DFT results

DFT (r2SCAN) gives a neutral vacancy on the N sublattice in monoclinic ditungsten trinitride [Cm, #8] (N-rich conditions) an E_f of 2.7 eV.

hybrid DFT (HSE06) gives tetragonal Sr4HfTi3O12 [P4/mnc, #128] a net magnetization of 0.0 Bohr magnetons per atom.

DFT-PBEsol gives tetragonal LiRe2Al [P4mm, #99] a formation energy from the elements of -0.1 eV/atom.

DFT (r2SCAN) predicts that tetragonal Hf3Zr3Os4Hg3 [I4mm, #107] has an atomic volume of 19 Å³/atom.

DFT (r2SCAN) predicts that La4O4NF [P2/m] has an atomic volume of 17 Å³/atom.

hybrid DFT (HSE06) gives hexagonal Ni2Cu2Zn3Sn [P6_3/mmc, #194] a calculated density of 8.50 g/cm^3 and a formation energy ΔEcp relative to the most competing phases of 48 meV/atom.

DFT (r2SCAN) gives TiRe4Si5 [Cmmm] an atomic volume of 13 Å³/atom.

DFT (r2SCAN) predicts that a (100)-oriented spinel ZnSc2Se4 surface (remark: may be polar) has a γ_surf of 0.6 J/m².

r2SCAN, against HSE06's band edges gives Ni incorporated on the Cu sublattice in orthorhombic LiCu2PS4 [Pmn2_1, #31] a donor ionization energy ΔED from the conduction band edge of 2.09 eV, an acceptor ionization energy of 1.81 eV, a depth of the defect's deepest level from the nearer band edge of 0.95 eV, an E_peak of the acceptor emission of 1.59 eV and a classical carrier capture barrier ΔEb of 2.77 eV.

hybrid DFT (HSE06) predicts that cubic BYNO [Fm-3m, #225] has a formation energy from the elements of -3.2 eV/atom.

r2SCAN, with faces that a learned potential relaxed and DFT didn't predicts that rhombohedral ZrTaC2 [R-3m, #166] has an E_form of a 5 nm particle from MLFF-relaxed slabs not re-relaxed in DFT of -0.668 eV/atom.

r2SCAN+rVV10 predicts that Na17CaMg18RhBi17 [Pmm2] has a calculated density of 4.94 g/cm^3, a formation energy ΔEcp relative to the most competing phases of 63 meV/atom and an atomisation energy per atom of 2.38 eV/atom.

r2SCAN+rVV10 predicts that tetragonal Cs2Ca6Au2PbSb3 [P4mm, #99] (remark: the magnetic order is undecided) has a net magnetization of 0.1 Bohr magnetons per atom.

DFT (r2SCAN) gives a (111)-oriented orthorhombic La6AgSb5 surface [Cmcm, #63] a γ_surf of 0.6 J/m².

r2SCAN+rVV10 predicts that Mg2Zr3Sb3 [P63/mcm] has an atomic volume of 22 Å³/atom.

r2SCAN+rVV10 predicts that a (11-1)-oriented monoclinic Cu2B2SeS3 surface [C2, #5] has an electron affinity at the semilocal level of 3.44 eV and an ionization potential (semilocal DFT) of 5.19 eV.

r2SCAN+U gives monoclinic Li7Ti4O12 [P2/m, #10] (remark: the magnetic order is undecided) a net magnetization of 0.0 Bohr magnetons per atom.

DFT (r2SCAN) gives PaOs2Si2 [I4/mmm] a B0 of 215 GPa.

DFT (r2SCAN) predicts that a (10-12)-oriented hexagonal CoV3N4 surface [P6_3/mmc, #194] has a work function Φ of 4.3 eV.

HSE06 with spin-orbit coupling where it matters, over all directions gives rhombohedral MnFeSnSb2(PO4)6 [R3, #146] (carriers: electrons) (remark: without spin-orbit coupling) an electron effective mass m* of 0.63 m₀.

DFT (r2SCAN) predicts that rhombohedral MnTi3O6 [R3, #146] (species: O2) has a reaction energy for O2 evolution of 8.25 eV per molecule and a weight fraction released as O2 in the first step of 4.1 %.

DFT (r2SCAN) gives orthorhombic Li7BiSe2 [Ibam, #72] a shear elastic modulus of 26 GPa and a modulus of elasticity of 60 GPa.

r2SCAN+U predicts that orthorhombic Ba7CuFe8As16O44 [Amm2, #38] has a shear elastic modulus of 34 GPa and a modulus of elasticity of 86 GPa.

r2SCAN+rVV10 predicts that Cu2Ga2Te3S [C2] has an atomic volume of 25 Å³/atom.